First-principles data

1. CaPt2Ga2, (100) film, thickness: approx. 8 Å, indexing: ordered cell: DFT-HSE06 calculated band gap 0.00 eV
2. Ti2AgAl3 [R-3m], Si substituting for Al, 1 in 12: DFT-HSE06 density of states within about 0.4 eV of the Fermi level 0.351 states/eV per atom, spin polarisation near the Fermi level -34.58 %, largest spin moment on one atom 1.058 μB
3. WV2O6 [P4_2/mnm, #136], O-site Cl (site 1 of 2), 1 out of 24: DFT-PBEsol (remark: doubtful) substitution energy 2.82 eV
4. Cd3HgS4 [P-43m]: mBJ calculated widest gap near the Fermi level 2.005 eV, calculated gap between filled and empty levels 2.005 eV